DFT results

We ran HSE06 hybrid DFT on the (100) surface of HfRuSi (space group Pnma) (15.9 Å film) and found that its work function is 4.73 eV.
When the (11-20) face of BaAu$_3$Si (barium gold silicide) (space group R3m, #160) (16.9 Å thick film) is calculated with r2SCAN+SOC (remark: doubtful: the cells may differ in a second way, such as a distortion that only some of them made, so their differences needn't come from the stated change), the work function is 4.23 eV.
We ran optB88-vdW on the (110) surface of Hf2Pd2Au (space group Cmcm) (9.3 Å film) and found that its work function is 3.61 eV.
When the (100) face of Sn$_2$SbSe$_4$ (space group Fdd2, #43) (6.9 Å thick film) is calculated with r2SCAN+rVV10, the work function is 5.40 eV.
We ran HSE06 hybrid DFT on the (11-20) face of TiV$_2$NiSi$_2$ (titanium vanadium nickel silicide) (space group R-3m, #166) (7.4 Å thick film) and found that its work function is 3.94 eV.
When the (001) face of layered perovskite distrontium ruthenate (6.3 Å thick film) is calculated with DFT (PBEsol), the work function is 2.53 eV.
When the (100) face of YB (yttrium boride) (space group Cmcm, #63) (7.0 Å thick film) is calculated with DFT-LDA, the work function is 3.97 eV.
We ran HSE06 hybrid DFT on the (100) face of ScNiAlN (scandium nickel aluminum nitride) (space group P4/nmm, #129) (9.9 Å thick film) and found that its work function is 3.55 eV.
When the (110) face of Y$_2$CuO$_4$ (yttrium copper oxide) (space group Cmce, #64) (12.3 Å thick film) is calculated with DFT (PBEsol), the work function is 4.75 eV.
We ran r2SCAN meta-GGA on the (110) face of FeB-type titanium monoboride (4.1 Å thick film) and found that its work function is 3.95 eV.
We ran HSE06 hybrid DFT on the (100) face of Pd-Al compound Pd$_2$Al (space group Pnma, #62) (10.8 Å thick film) and found that its work function is 4.25 eV.
When the (001) surface of BaIn4Ge2 (space group P42/mnm) (11.2 Å film) is calculated with SOGGA, the work function is 3.69 eV.
We ran HSE06 hybrid DFT on the (100) face of Pd-Au-Zn compound Pd$_8$AuZn$_2$ (space group C2/m, #12) (13.1 Å thick film) and found that its work function is 4.68 eV.
When a film, in (100) orientation, of YSc$_2$Sb$_3$ (yttrium scandium antimonide) (parent-cubic {110} orientation, with a thickness of about 8 Å) is calculated with r2SCAN meta-GGA, the work function is 4.10 eV.
When the (11-20) face of CrWN$_2$ (chromium tungsten nitride) (space group R3m, #160) (4.3 Å thick film) is calculated with HSE06 hybrid DFT (remark: not the ground state), the work function is 4.20 eV.
When the (110) surface of NiAuSn3 (space group P21/c) (9.2 Å film) is calculated with HSE06 hybrid DFT, the work function is 4.18 eV.